{"formula": "cubic Sr2TlTaO6", "sg": "Fm-3m", "xc": "AM05", "mean atomic volume [Å³/atom]": 14.4}